Q: What does PBEsol give for the (010) surface of Zr5TiZn6 (Cmmm) (13.8 Å film)?
A: The work function is 4.02 eV.